sinoite (disilicon dinitride oxide), vacancy-hydrogen pair (V_N–H_i), charge -1, spin 1/2, about C1 symmetry, nucleus: O with 2 Si at 1.62 to 1.66 Å, 1.66 Å from the atom with the most spin / PBEsol on HSE06 geometries (remark: this charge is never the stable one) / ¹⁷O Fermi contact term -9.63 MHz / axial component of the ¹⁷O hyperfine tensor, (A∥ − A_iso)/2 -2.96 MHz / CQ(¹⁷O) -4.13 MHz / atomic spin population (Voronoi partitioning) 0.021 electrons
HfZrO4 [Pc], La on Hf's site, polar orthorhombic phase, Hf and Zr in alternate (001) planes, charge +1, spin 1, about C1 symmetry, nucleus: O with 1 O at 2.08 Å, 2 Hf at 2.20 to 2.26 Å and 2 Zr at 2.21 to 2.32 Å, 6.37 Å from the atom with the most spin / DD-PBE0 on HSE06 geometries (remark: a lower, rearranged state exists; the defect's images may have set the spin's place) / ¹⁷O Fermi contact term -32.3 MHz / axial component of the ¹⁷O hyperfine tensor, (A∥ − A_iso)/2 -31.9 MHz / CQ(¹⁷O) -6.12 MHz / atomic spin population (Voronoi partitioning) 0.389 electrons